Calculated properties

| Compound | Space group | Case | Theory | Remark | Result |
|---|---|---|---|---|---|
| elemental silver (11-20) surface | R-3m | 5.7 Å thick layer | DFT-PBEsol | - | density of states within about 0.2 eV of the Fermi level 0.358 states/eV per atom |
| indium (0001) surface | R-3m | 14.2 Å thick layer | DFT-PBE | - | density of states within about 0.2 eV of the Fermi level 0.498 states/eV per atom |
| CuAuSn (001) surface | I4/mmm | 6.5 Å thick layer | DFT-PBE | - | density of states within about 0.2 eV of the Fermi level 0.323 states/eV per atom |
| hcp metallic lead (0001) surface | P6<sub>3</sub>/mmc | 11.7 Å thick layer | DFT-PBEsol | - | density of states within about 0.2 eV of the Fermi level 0.516 states/eV per atom |
| RhCuAl<sub>4</sub> (100) surface | I422 | 6.0 Å thick layer | revPBE | - | density of states within about 0.2 eV of the Fermi level 0.629 states/eV per atom |
| MgHg<sub>2</sub> (001) surface | C2/m | 20.3 Å thick layer | DFT-r2SCAN | - | density of states within about 0.2 eV of the Fermi level 0.374 states/eV per atom |
| V<sub>2</sub>RuCoSi<sub>2</sub> (100) surface | Pmn2<sub>1</sub> | 3.7 Å thick layer | DFT-PBE | - | density of states within about 0.2 eV of the Fermi level 1.045 states/eV per atom |
| CoNiSi<sub>4</sub> (101) surface | P4/mmm | 6.2 Å thick layer | DFT-PBEsol | doubtful: the k-mesh, or the interpolation on it, may be too coarse | density of states within about 0.2 eV of the Fermi level 0.222 states/eV per atom |
| D0a MoNi<sub>3</sub> (100) surface | - | 6.4 Å thick layer | PW91 | - | density of states within about 0.2 eV of the Fermi level 1.050 states/eV per atom |
| Ni<sub>2</sub>InBi (100) surface | Pmn2<sub>1</sub> | 8.0 Å thick layer | DFT-r2SCAN | - | density of states within about 0.2 eV of the Fermi level 0.592 states/eV per atom |
| titanium monosilicide (010) surface | Cmmm | 6.3 Å thick layer | DFT-PBEsol | - | density of states within about 0.2 eV of the Fermi level 0.756 states/eV per atom |
| calcium diazenide (100) surface | I4/mmm | 5.3 Å thick layer | DFT-PBEsol | - | density of states within about 0.2 eV of the Fermi level 0.597 states/eV per atom |
| RuRhAl<sub>2</sub> | - | film with its surfaces parallel to the (110) planes, ~10 Å thick | WC | - | density of states within about 0.2 eV of the Fermi level 0.594 states/eV per atom |
| Zr3Ti2C5 | C2/m | (010) surface, 9.2 Å film | DFT-PBE | - | density of states within about 0.2 eV of the Fermi level 0.175 states/eV per atom |
| YNbSi<sub>4</sub> (010) surface | Amm2 | 7.3 Å thick layer | RPBE | - | density of states within about 0.2 eV of the Fermi level 0.585 states/eV per atom |
| CoNiSi<sub>2</sub> (100) surface | P2<sub>1</sub> | 8.8 Å thick layer | DFT-PBEsol | - | density of states within about 0.2 eV of the Fermi level 0.561 states/eV per atom |
| rock-salt indium(III) phosphide (110) surface | - | 3.9 Å thick layer | DFT-PBEsol | - | density of states within about 0.2 eV of the Fermi level 0.312 states/eV per atom |
| PdNiSi<sub>2</sub> (001) surface | P2<sub>1</sub> | 13.9 Å thick layer | DFT-PBE | - | density of states within about 0.2 eV of the Fermi level 0.407 states/eV per atom |
| B2 NiMn (110) surface | - | 6.2 Å thick layer | DFT-r2SCAN | - | density of states within about 0.2 eV of the Fermi level 0.518 states/eV per atom; spin polarisation near the Fermi level -36.01 %; largest spin moment on one atom 3.986 μB |
| NiAuSn<sub>2</sub> (10-10) surface | P-3m1 | 10.9 Å thick layer | DFT-PBE | - | density of states within about 0.2 eV of the Fermi level 0.610 states/eV per atom |
| beta-nickel diarsenide (100) surface | - | 11.8 Å thick layer | DFT-PBE | - | density of states within about 0.2 eV of the Fermi level 0.334 states/eV per atom |
| zinc-blende Sn<sub>0.5</sub>Ge<sub>0.5</sub> | - | - | RPBE | doubtful | density of states within about 0.2 eV of the Fermi level 0.029 states/eV per atom |
| WMo | Cmmm | (100) surface, 6.4 Å film | rev-vdW-DF2 | - | density of states within about 0.2 eV of the Fermi level 1.285 states/eV per atom |
| ordered Hf<sub>0.5</sub>Ti<sub>0.5</sub>GeSi | C2 | - | DFT-PBE | - | density of states within about 0.2 eV of the Fermi level 0.351 states/eV per atom |
| ZnPtAs<sub>2</sub> (11-20) surface | R3m | 6.0 Å thick layer | DFT-PBE | - | density of states within about 0.2 eV of the Fermi level 0.461 states/eV per atom |
| CoCrS<sub>2</sub>Br<sub>2</sub> | Pmm2 | nanosheet, thickness 1 layer | rVV10 | doubtful | density of states within about 0.2 eV of the Fermi level 0.205 states/eV per atom; spin polarisation near the Fermi level 48.71 % |
| fcc lanthanum (001) surface | Fm-3m | 15.4 Å thick layer | DFT-PBEsol | - | density of states within about 0.2 eV of the Fermi level 1.556 states/eV per atom |
| BaPtSi<sub>3</sub> (100) surface | I4mm | 4.4 Å thick layer | WC | doubtful | density of states within about 0.2 eV of the Fermi level 0.549 states/eV per atom |
| FeNiB<sub>2</sub> (010) surface | Pmn2<sub>1</sub> | 5.1 Å thick layer | DFT-PBE | doubtful | density of states within about 0.2 eV of the Fermi level 0.771 states/eV per atom |
| V2RuCoGe2 (100) surface | Pmn21, No. 31 | slab thickness = 3.8 Å | DFT-PBEsol | - | density of states within about 0.2 eV of the Fermi level 0.955 states/eV per atom |
| BaHfSbBi | R3m | - | optB88-vdW | - | density of states within about 0.2 eV of the Fermi level 0.235 states/eV per atom; mean Fermi velocity 5.604 10⁵ m/s |
| IrPtGeSi | Pmc21 | (110) surface, 9.3 Å film | r²SCAN+SOC | - | density of states within about 0.2 eV of the Fermi level 0.427 states/eV per atom |